Simulation summary

Within PBEsol on r2SCAN geometries, an extra Pd atom in hydrogenated amorphous silicon nitride (SiN:H) with 20% H (Fermi level at mid-gap) (remark: not checked against measurements; the glass is a bond-switching model; the guest binds to a flaw of the glass in some cells) is found to have a minimum-energy charge state q of 0.00 e.
an Ru atom dissolved interstitially in amorphous La2Hf2O7 (Fermi level in the centre of the gap) was studied in r2SCAN meta-GGA (remark: not checked against measurements; a learned potential made the glass), where its minimum-energy charge state q equals 1 e.